DFT results

## substitutional Si on the C site near the SiO2/4H-SiC(1-100) interface, layer: amorphous SiO2, distance from interface 1: 0.2 Å, bonded atoms: 1 O + 3 Si
TASK results
remark: one site in one model; the same calculation in HSE06 missed its lab check
effective Hubbard correlation energy U of the defect at charge 0: 3.17 eV
effective Hubbard correlation energy U of the defect at charge -1: 0.38 eV

## O interstitial in amorphous InGaZnO4 (cooling rate 270 K/ps), at a site where it rests at charge 0 as a peroxide ion, with O bonded to In at 2.17 Å, In at 2.23 Å, In at 2.24 Å, and O bonded to Ga at 1.90 Å, In at 2.25 Å
r2SCAN meta-GGA results
remark: a learned potential made the glass; not checked against measurements, and a related check on crystals missed; a single hole may be bound too weakly; one site in one model; a lower form of another sort isn't counted
effective electron–electron correlation energy U: -0.58 eV